Computed values

- a-InGaZnO (In:Ga:Zn = 2:2:1), O atom (bonded to 2 In, 1 Ga and 1 Zn at 1.83 to 2.42 Å), quenched sample no. 5, free of defects: r²SCAN with semicore states (remark: such values missed their lab check; a learned potential made the glass) quadrupole coupling C_Q of ¹⁷O 2.90 MHz
- amorphous In-Ga-Zn oxide (In:Ga:Zn = 3:2:1), O atom (bonded to 1 In and 2 Ga; 3.72 Å from the defect) at an O vacancy (charge +2; the missing O was bonded to 2 In and 1 Ga; nearest metals In at 2.0 Å, In at 2.4 Å, Ga at 2.6 Å, Ga at 3.0 Å and Ga at 3.4 Å): r2SCAN (remark: such values missed their lab check; a learned potential made the glass) quadrupole coupling C_Q of ¹⁷O 4.85 MHz, field-gradient asymmetry η 0.51
- a-InGaZnO4 (cooling rate 270 K/ps), O atom (bonded to 1 In, 1 Ga and 1 Zn; to 1 In, 1 Ga and 2 Zn without the defect; 2.65 Å from the defect) at interstitial H (charge -1; as H on metal; nearest metals Zn at 1.6 Å, Ga at 2.4 Å, Ga at 2.6 Å, Zn at 3.3 Å and Zn at 3.4 Å): HSE06 on r²SCAN geometries (remark: such values missed their lab check; a learned potential made the glass; usually not the lowest form at this charge; includes a lasting rearrangement of the glass) quadrupole coupling C_Q of ¹⁷O 5.41 MHz
- a-In-Zn-O (cation ratio In:Zn = 1:3), O atom (neighbours Zn at 1.95 Å (which has 4 O), Zn at 1.97 Å (4 O), In at 2.17 Å (6 O), In at 2.19 Å (5 O); 2.5 Å from the defect) at interstitial H (charge -1; as H on metal; nearest metals Zn at 1.8 Å, Zn at 1.9 Å, In at 2.1 Å, Zn at 2.9 Å and Zn at 3.0 Å): HSE06 on r²SCAN geometries (remark: such values missed their lab check; a learned potential made the glass; usually not the lowest form at this charge) quadrupole coupling C_Q of ¹⁷O 1.86 MHz, field-gradient asymmetry η 0.07
- amorphous In-Ga-Zn oxide (In:Ga:Zn = 1:3:2), O atom (neighbours Ga at 1.86 Å (which has 4 O), Zn at 1.97 Å (4 O), In at 2.14 Å (5 O); 2.59 Å from the defect) at an O vacancy holding two H (charge 0; as two H on metals; the missing O was bonded to 1 In, 1 Ga and 2 Zn; nearest metals Zn at 1.7 Å, Ga at 1.9 Å, Zn at 2.3 Å, In at 2.4 Å and Zn at 3.5 Å): HSE06 on r²SCAN geometries (remark: such values missed their lab check; a learned potential made the glass) quadrupole coupling C_Q of ¹⁷O 5.61 MHz, field-gradient asymmetry η 0.74
- a-InGaZnO (In:Ga:Zn = 3:1:2), O atom (bonded to 1 In and 2 Zn; to 1 In and 3 Zn without the defect; 1.72 Å from the defect) at interstitial H (charge -1; as a hydroxyl; nearest metals Zn at 2.4 Å, Zn at 2.4 Å, Zn at 2.5 Å, In at 2.8 Å and In at 2.9 Å): r2SCAN (remark: such values missed their lab check; a learned potential made the glass; metals trap two of the electrons, and in HSE06 such forms are almost never as stable as charge +1) quadrupole coupling C_Q of ¹⁷O 3.48 MHz, field-gradient asymmetry η 0.66
- a-In-Ga-O (cation ratio In:Ga = 1:1), O atom (bonded to 1 In and 2 Ga; 3.42 Å from the defect) at interstitial H (charge -1; as a hydroxyl; nearest metals Ga at 2.5 Å, In at 2.7 Å, Ga at 2.8 Å, In at 3.1 Å and Ga at 3.3 Å): r2SCAN (remark: such values missed their lab check; a learned potential made the glass; it may ionize in a larger cell; metals trap two of the electrons, and in HSE06 such forms are almost never as stable as charge +1; includes a lasting rearrangement of the glass) quadrupole coupling C_Q of ¹⁷O 5.69 MHz, field-gradient asymmetry η 0.37
- a-InGaZnO (In:Ga:Zn = 1:1:2), O atom (bonded to 1 In, 1 Ga and 2 Zn; 3.13 Å from the defect) at interstitial H (charge -1; as a hydroxyl; nearest metals Zn at 2.4 Å, Zn at 2.4 Å, Zn at 2.5 Å, Ga at 2.8 Å and In at 3.0 Å): HSE06 on r²SCAN geometries (remark: such values missed their lab check; a learned potential made the glass; it may ionize in a larger cell; metals trap two of the electrons, and in HSE06 such forms are almost never as stable as charge +1) quadrupole coupling C_Q of ¹⁷O 3.57 MHz
- a-In-Ga-O (cation ratio In:Ga = 3:1), O atom (bonded to 2 In and 1 Ga; 3.40 Å from the defect) at an O vacancy (charge 0; the missing O was bonded to 2 In and 1 Ga; nearest metals Ga at 1.6 Å, In at 2.2 Å, In at 2.6 Å, Ga at 3.0 Å and In at 3.6 Å): LAK on r²SCAN geometries (remark: such values missed their lab check; a learned potential made the glass) quadrupole coupling C_Q of ¹⁷O 4.19 MHz
- a-InGaZnO (In:Ga:Zn = 10:1:1), O atom (bonded to 3 In and 1 Ga; 2.52 Å from the defect) at interstitial H (charge -1; as a hydroxyl; nearest metals In at 2.6 Å, Ga at 2.7 Å, In at 2.7 Å, In at 2.7 Å and In at 2.8 Å): HSE06 on r²SCAN geometries (remark: such values missed their lab check; a learned potential made the glass; it may ionize in a larger cell; metals trap two of the electrons, and in HSE06 such forms are almost never as stable as charge +1) quadrupole coupling C_Q of ¹⁷O 2.41 MHz
- a-InGaZnO (In:Ga:Zn = 2:1:2), O atom (bonded to 1 In, 1 Ga and 2 Zn; 3.93 Å from the defect) at an O vacancy holding one H (charge -1; as H on metal; the missing O was bonded to 3 In and 1 Ga; nearest metals Ga at 1.6 Å, In at 2.2 Å, In at 2.4 Å, In at 2.5 Å and Ga at 3.4 Å): HSE06 on r²SCAN geometries (remark: such values missed their lab check; a learned potential made the glass; it may ionize in a larger cell; metals trap two of the electrons, and in HSE06 such forms are almost never as stable as charge +1; includes a lasting rearrangement of the glass) quadrupole coupling C_Q of ¹⁷O 2.48 MHz
- amorphous In-Ga-Zn oxide (In:Ga:Zn = 2:1:1), O atom (bonded to 1 In, 1 Ga and 1 Zn at 1.87 to 2.10 Å), defect-free, quenched sample 2: r²SCAN with semicore states (remark: such values missed their lab check; a learned potential made the glass) quadrupole coupling C_Q of ¹⁷O 4.67 MHz
- a-Ga-Zn-O (cation ratio Ga:Zn = 2:1), O atom (bonded to 3 Ga; to 3 Ga and 1 Zn without the defect; 2.99 Å from the defect) at interstitial H (charge -1; as a hydroxyl; nearest metals Zn at 2.4 Å, Zn at 2.5 Å, Zn at 2.6 Å, Zn at 2.8 Å and Ga at 2.8 Å): r2SCAN (remark: such values missed their lab check; a learned potential made the glass; metals trap two of the electrons, and in HSE06 such forms are almost never as stable as charge +1; includes a lasting rearrangement of the glass) quadrupole coupling C_Q of ¹⁷O 3.82 MHz, field-gradient asymmetry η 0.31
- a-In-Ga-O (cation ratio In:Ga = 1:2), O atom (bonded to 2 In and 2 Ga at 1.89 to 2.24 Å), quenched sample no. 1, free of defects: LAK on r²SCAN geometries (remark: such values missed their lab check; a learned potential made the glass) quadrupole coupling C_Q of ¹⁷O 2.94 MHz
- a-InGaZnO (In:Ga:Zn = 4:2:3), O atom (bonded to 3 In; 2.91 Å from the defect) at interstitial H (charge -1; as H on metal; nearest metals Zn at 1.8 Å, In at 1.9 Å, Zn at 3.0 Å, Zn at 3.1 Å and In at 3.2 Å): LAK on r²SCAN geometries (remark: such values missed their lab check; a learned potential made the glass; usually not the lowest form at this charge) quadrupole coupling C_Q of ¹⁷O 3.52 MHz
- amorphous In-Zn oxide (In:Zn = 1:1), O atom (bonded to 4 In; 2.49 Å from the defect) at an O vacancy holding two H (charge 0; as two H on metals; the missing O was bonded to 4 In; nearest metals In at 2.1 Å, In at 2.2 Å, In at 2.2 Å, In at 2.3 Å and Zn at 3.5 Å): LAK on r²SCAN geometries (remark: such values missed their lab check; a learned potential made the glass) quadrupole coupling C_Q of ¹⁷O -1.23 MHz